When Bi in solid solution in vanadium(III) nitride (VN) in P-6m2, no. 187 (chemical potentials bounded by the elemental phases or spontaneous vacancy formation, competing compounds not considered) is calculated with r2SCAN meta-GGA (remark: this method missed its lab check; this route is in doubt), the equilibrium activation energy of diffusion by V vacancies, from its most stable site (V-rich) is 6.52 eV, the equilibrium activation energy of diffusion by N vacancies, from its most stable site (V-rich) is 6.35 eV, the equilibrium activation energy of diffusion by V vacancies, from its most stable site (N-rich) is 3.81 eV and the equilibrium activation energy of diffusion by N vacancies, from its most stable site (N-rich) is 14.48 eV. We ran RPBE on r2SCAN geometries on In in solid solution in divanadium nitride (V2N) in P-31m, no. 162 (chemical potentials bounded by the elemental phases or spontaneous vacancy formation, competing compounds not considered) (remark: the same calculation in r2SCAN missed its lab check; this route is in doubt) and found that its equilibrium activation energy of diffusion by V vacancies, from its most stable site (V-rich) is 4.65 eV and its equilibrium activation energy of diffusion by V vacancies, from its most stable site (N-rich) is 3.37 eV.